DFT results

MACE-MPA-0+D3(BJ) (machine-learned potential) gives Sn3SSe5 (space group No. 146) a ΔHf of -0.44 eV/atom.

DFT-PBEsol gives HgCa2O2Cl2 (space group No. 12) (remark: without LO-TO splitting) a maximum zone-center phonon frequency (no LO-TO splitting) of 596 cm-1.

r2SCAN+rVV10 predicts that NbTi5 (space group No. 189) has a cell volume per atom of 17.4 Å3/atom.

DFT (r2SCAN) gives GaIn2AsPSb (space group No. 8) (+3.38% shear strain between [100] and [010]) a minimum optical phonon frequency ω_min at the Γ point (imaginary modes negative) of 50.16 cm-1.

DFT (r2SCAN) gives AgLi5Sb2O8 (space group No. 81) a ΔHf of -1.61 eV/atom.

DFT-PBEsol gives AlGa4PAs4 (space group No. 160) (-2.25% biaxial strain in the (0001) plane) (remark: without LO-TO splitting) a maximum zone-center phonon frequency (no LO-TO splitting) of 436 cm-1.

DFT (r2SCAN) predicts that In2Ir (space group No. 12) (+4.5% biaxial strain in the (001) plane, other dimensions held) has an average distance from each atom to its closest neighbor of 2.798 angstrom, a shortest In–neighbor distance in the first coordination shell of 2.805 angstrom and a d_max from In to its first coordination shell of 3.365 angstrom.

DFT (r2SCAN) gives PbAg2Se2 (space group I4/mmm) a cell volume per atom of 23.2 Å3/atom.

DFT (r2SCAN) gives NbF2Cl2 (space group No. 13) (at 4.5 GPa) an electronic density of states near the Fermi level (within about 0.2 eV) of 0.907 states/eV per atom.

DFT (r2SCAN) predicts that Cu2Ba (space group No. 191) has an electronic density of states near the Fermi level (within about 0.2 eV) of 0.420 states/eV per atom, an average vF of 5.490 10⁵ m/s, a GH of 19.85 GPa, a Hill-averaged Young's modulus of 51.59 GPa, a C11 of 72.86 GPa and a C12 of 32.82 GPa.

DFT (r2SCAN) predicts that AlInSe2 (space group No. 12) has a volumetric mass density of 4.240 g/cm3, an average distance from each atom to its closest neighbor of 2.501 angstrom, a unit-cell parameter a of 11.15 angstrom, a unit cell dimension b of 6.003 angstrom, a unit cell dimension c of 7.025 angstrom and a conventional unit cell angle β of 93.06 deg.

DFT-PBEsol gives GaB4As3PSb (space group No. 1) (-2.4% uniaxial strain along [100], other dimensions held) (remark: without LO-TO splitting) a maximum zone-center phonon frequency (no LO-TO splitting) of 722 cm-1.

WC gives SnPb2CaTe4 (space group No. 10) a cell volume per atom of 32.4 Å3/atom.

DFT-PBEsol gives Ba4AsSe2F (space group No. 10) a cell volume per atom of 33.1 Å3/atom.

PET-MAD-S 1.6 (machine-learned potential) predicts that InAl2N3 (space group P-3m1) (at 1.5 GPa) has an average lattice thermal conductivity at 300 K of 11.69 W/m-K, a basal-plane (⊥ c) lattice thermal conductivity at T = 300 K of 11.91 W/m-K, a κL along the c axis at 300 K of 11.24 W/m-K and a κl,avg (300 K, no isotope scattering) of 11.70 W/m-K.

DFT-PBEsol predicts that Mo4Ti2Nb3 (space group No. 164) (on the lattice of Nb3W2Mo4) (remark: doubtful) has an electronic density of states near the Fermi level (within about 0.2 eV) of 1.042 states/eV per atom.

r2SCAN+D3(BJ) predicts that CdBeSeTe (space group No. 25) (+1.5% biaxial strain in the (100) plane) has a total energy per atom referenced to zero strain of 4.030 meV atom⁻¹ and a mean in-plane normal stress in the tension-positive convention of 1.696 GPa.

DFT (LDA) predicts that InK2H5 (space group No. 123) (remark: doubtful: the gap is so narrow that the bands may be inverted) has an average electron effective mass of 0.38 m_e.

optB88-vdW predicts that RuCrVTa (space group No. 99) has an electronic density of states near the Fermi level (within about 0.2 eV) of 0.466 states/eV per atom and an average vF of 3.425 10⁵ m/s.

r2SCAN0 predicts that InGaPSb (space group P2221) has a calculated lowest direct band-gap energy E_dir of 1.158 eV.

DFT (r2SCAN) predicts that AlGa4N4As (space group No. 119) (remark: without LO-TO splitting) has a maximum zone-center phonon frequency (no LO-TO splitting) of 676 cm-1.

DFT-PBEsol gives Ga3AlCa4O10 (space group No. 42) a GH of 60.57 GPa, a Hill-averaged Young's modulus of 157.5 GPa, a highest phonon frequency at q = 0 for the cell used in the calculation of 772.6 cm-1, a ΔH_mix relative to Ca2Al2O5 (Fmmm) and Ca2Ga2O5 (Fmmm) of 9.372 meV atom⁻¹, an isotropic Poisson ratio (VRH) of 0.300 and a longitudinal sound speed in the polycrystalline material of 7.044 km s⁻¹.

DFT-PBEsol predicts that Co3TiScLu (space group No. 12) has a cell volume per atom of 14.6 Å3/atom.

evGW@r2SCAN predicts that Ba2H3Br (space group No. 164) (remark: doubtful: differences from other cells or methods may come from unequal k-meshes, smearings or other settings) has a calculated band gap Eg of 4.53 eV.